GaP (gallium phosphide) (F-43m), primary knock-on gallium atom, one 35.7 eV recoil event along [1 1 0.17] in a 144-atom cell at 0 K, 4-fold coordinated by P, launched 28° from the vector to a bonded neighbour, initial line of flight passing 0.5 Å from the Ga atom 3.8 Å ahead by DFT-r2SCAN (remark: not checked against measurements; the atoms were still rearranging at a trajectory's end) → total formation energy of the relaxed residual defects 7.70 eV
dissociation of adsorbed N<sub>2</sub>H<sub>4</sub> into 2 adsorbed NH<sub>2</sub> on Mo(110) at an I precoverage of 6.2 nm⁻², surface cell area 1.12 nm² by optB88-vdW//rev-vdW-DF2 (remark: the same calculation in rev-vdW-DF2 missed its lab check on clean surfaces' barriers; any barrier to entering the layer is left out; only an estimate, as no saddle converged) → transition-state level on the energy profile, with the gas-phase reactant as zero -0.48 eV